DFT results

1. H₂* splitting into 2 H* on Rh(111) precovered with 2.5 MeCp per nm², lateral cell area: 1.57 nm²: optB88-vdW//rev-vdW-DF2 (remark: the same calculation in rev-vdW-DF2 missed its lab check on clean surfaces' barriers; an adsorbed state may be short-lived; only a state on top of the layer, and a chemisorbed one may have been missed; it may split as it lands; no saddle, as the path falls straight to the products) energy barrier of the proposed pathway from the adsorbed reactant 0.17 eV
2. reaction Ru(chd)(CO)2* → Ru(chd)(CO)* + CO* on Al/Ru-terminated RuAl(110), chd: 1,3-cyclohexadiene: RPBE//rev-vdW-DF2 (remark: no saddle was found on the path) energy barrier of the proposed pathway from the adsorbed reactant 0.18 eV